First-principles data

We ran r²SCAN on a C-on-Si antisite defect paired with a F dopant on a C site in 4H-SiC (4H polytype, -1 charge state, C site with 4 Si neighbors at 1.88–1.90 Å and Si site with 4 C neighbors at 1.89–1.90 Å) (remark: such values missed their lab check) and found that its initial-state C 1s core-level shift (CLS, binding-energy scale) from pristine bulk for one atom in the shell 4.2 Å from the defect center, higher in value of the shell's 2 site classes is 0.04 eV and its C 1s initial-state CLS (binding-energy scale, perfect-crystal reference) of one atom at a distance of 4.8 Å from the defect centre is -0.48 eV.